DFT results

With DFT (PBEsol), we obtain for a (1 1 0)-oriented surface of antimony oxysulfide (Sb₂OS₂) (Cmc2₁) (d_slab = 7.4 Å) an IP of 5.86 eV. With BLYP, we obtain for a nanosheet of HgGaTeI (remark: doubtful) an IP of 5.27 eV.